r2SCAN+rVV10 predicts that the etch step (*N)3Si(NH2) + HF(g) → (*N)2SiF(NH2) + *NH (HF breaking the Si-N back bond) on amorphous Si3N4 with 4.3 NH2 and 4.3 NH per nm² (at the Si that starts bonded to N at 1.73, N at 1.73, N at 1.79 and N at 1.79 Å, whose 1.79 Å bond breaks, 1.16 nm² cell) (remark: its edge-sharing tetrahedra may be unusually reactive; one patch of a glass that a learned potential made; one site of one small amorphous model; the surface is metastable, as it has a lower form) has a length of the new Si-F bond in the product of 1.62 Å and a length of the new N-H bond in the product of 1.01 Å.
r2SCAN+rVV10 gives the etch step (*O)3SiCl + HF(g) → (*O)3SiF + HCl(g) (HF replacing Cl) on hydroxylated α-cristobalite SiO2(101) (4.9 OH/nm², single silanols) (1.63 nm² cell) a length of the new Si-F bond in the product of 1.58 Å.
r2SCAN+rVV10 gives the etch step (*Si)3Si• + FNO(g) → (*Si)3SiF + NO(g) (the dangling bond taking F from FNO) on F-terminated Si(111) with one F per top-layer Si atom (1.15 nm² cell) a length of the new Si-F bond in the product of 1.60 Å.
r2SCAN+rVV10 gives the etch step (*GeH)(*Si)2SiH + HF(g) → (*GeH)(*Si)SiHF + *SiH (HF breaking the Si-Si back bond) on H-terminated Si0.5Ge0.5(100)-(2×1) with one H per dimer atom (at the Si that starts bonded to H at 1.49, Si at 2.35, Si at 2.36 and Ge at 2.46 Å, whose 2.36 Å bond breaks, 1.22 nm² cell) (remark: one random arrangement of the alloy) a length of the new Si-F bond in the product of 1.61 Å and a length of the new Si-H bond in the product of 1.49 Å.
r2SCAN+rVV10 predicts that the etch step (*C)3Si(OH) + HF(g) → (*C)3SiF + H2O(g) (HF replacing OH) on 4H-SiC(0001), with one OH on each top Si atom (0.98 nm² cell) (remark: on the hexagonally stacked one of this polytype's two terraces) has a length of the new Si-F bond in the product of 1.61 Å.
r2SCAN+rVV10 gives the etch step (*NH)2(*O)SiF + HF(g) + H2O(g) → (*NH)(*O)SiF2 + *NH2 + H2O(g) (HF breaking the Si-N back bond, with H2O as the proton's relay) on non-crystalline Si2N2O with functional groups at areal densities of 1.7 nm⁻² (NH2), 3.4 nm⁻² (OH) and 3.4 nm⁻² (NH) (at the Si that starts bonded to F at 1.59, O at 1.64, N at 1.69 and N at 1.71 Å, whose 1.71 Å bond breaks, 1.18 nm² cell) (remark: its edge-sharing tetrahedra may be unusually reactive; one patch of a glass that a learned potential made; one site of one small amorphous model; the surface is metastable, as it has a lower form) a length of the new Si-F bond in the product of 1.58 Å and a length of the new N-H bond in the product of 1.01 Å.